Simulation summary

the previously adsorbate-free (111) face of Cu2O loaded with 4.8 HCl per square nanometer (in-plane supercell area: 1.24 nm2) was studied in r2SCAN+rVV10 (remark: a rebuilt layer, which a real surface needn't reach; from a provisional projection), where its mean ICOHP per H–O bond, added H with 1 O neighbours equals -8.73 eV and its average covalent bond order ICOBI between H and O for newly added H bonded to 1 O equals 0.70.